Simulation summary

Formula & Symmetry & Case & measured & Theory & Remark & Result \\
\hline
BiSeI & C2/m & - & - & rev-vdW-DF2 & - & bulk modulus B$_{0}$ 21 GPa \\
Ba2HFI2 & P-4m2 & -0.8% uniaxial strain along [110] & - & r²SCAN & without LO-TO splitting & highest phonon wavenumber at q = 0 (without LO–TO splitting) 779 cm⁻¹ \\
BaCdIn3 & I-4m2 & - & - & OFR2 & doubtful: it includes the strain energy of another functional's geometry & formation energy -0.5 eV atom⁻¹ \\
Mg$_{2}$AgInS$_{4}$ & I-42m & - & - & PBEsol & - & lowest optical phonon frequency at Γ (imaginary shown as negative) 57.70 cm⁻¹; mean high-frequency relative permittivity 5.577; n$_{∞}$ (orientational average) 2.361; n$_{e}$ − n$_{o}$ -0.052 \\
sodium tantalum oxide & Cmmm & - & NaTaO3 (orthorhombic, Pnma): band gap = 4.1 eV (direct) & HSE06 & - & theoretical band gap 3.8 eV \\
Ca$_{2}$AuZn$_{3}$ & Cm & - & - & HSEsol+SOC & - & average DOS within approximately ±0.2 eV of the Fermi level 0.446 states/eV per atom \\
BaYAu$_{2}$ & P4/mmm & on the lattice of BaCaAu2 & - & LDA+SOC & - & theoretical band gap 0.0 eV \\
ZnTiIrGa & F-43m & on the lattice of MgTiIrGa & - & HSE03 & - & theoretical band gap 0.5 eV \\
Au1 Ca2 N1 & R3̄m, #166 & - & - & HSE06 & - & volumetric mass density 5.869 g/cc; nearest-neighbor distance averaged over all atoms 2.617 Å; a 3.643 Å; c 21.50 Å; mean distance between the calcium site and the 3 closest atoms 2.437 Å \\
LaCrSi$_{2}$ & Cmcm & - & - & SevenNet-0 (machine-learned potential) & not the ground state & bulk modulus B$_{0}$ 91 GPa \\
SrO & Pm-3m & - & - & rigid-ion Morse (force field) & - & ΔE relative to the B1 phase 138.6 meV atom⁻¹ \\
Ba2Ir2Zn & Immm & - & - & PBEsol & - & longitudinal sound velocity v$_{l}$ (polycrystalline) 3.219 km s⁻¹; transverse elastic wave velocity in the polycrystal 1.522 km s⁻¹; Debye characteristic temperature from elastic data 176.8 K \\
AcHgO6I & P312 & +3% biaxial strain in the (0001) plane & - & PBEsol & - & lowest optical phonon frequency at Γ (imaginary shown as negative) 33.55 cm⁻¹; mean high-frequency relative permittivity 4.413; n$_{∞}$ (orientational average) 2.101 \\
SnBiSe3 & R-3 & - & - & r2SCAN+D3(BJ) & - & volume per atom 29 Å³/atom \\
KAgC$_{2}$ & P4/mmm & - & - & PET-OMAD-S (machine-learned potential) & - & volume per atom 23 Å³/atom \\
Ti$_{4}$C$_{5}$ & I4/m & - & - & LDA & - & average DOS within approximately ±0.2 eV of the Fermi level 0.366 states/eV per atom \\
B$_{3}$As$_{2}$Sb & I-4m2 & at 10 GPa & - & r²SCAN & - & volume change -6.626 % \\
AuCu$_{4}$In & P3m1 & - & - & r²SCAN & doubtful & average DOS within approximately ±0.2 eV of the Fermi level 0.267 states/eV per atom \\
Be$_{2}$HgZnTe$_{4}$ & Cm & - & - & PBEsol & doubtful & static ε$_{r}$ 12 \\
TaTiSi$_{2}$ & Amm2 & - & - & PBEsol & - & formation energy -0.7 eV atom⁻¹ \\
LaYGaGe & Amm2 & - & - & MACE-MPA-0 (machine-learned potential) & without LO-TO splitting & highest phonon wavenumber at q = 0 (without LO–TO splitting) 181 cm⁻¹ \\
ScAgSe2 & R3m & - & - & optB88-vdW & - & theoretical direct gap E$_{g}$,dir 1.561 eV \\
Co$_{2}$Pt$_{8}$ZnCd & I4/mmm & at 10 GPa & - & PBEsol & - & net magnetic moment μ 0.4 μ_B/atom \\
CdHfN$_{2}$ & R-3m & - & - & SevenNet-l3i5 (machine-learned potential) & - & volume per atom 13 Å³/atom \\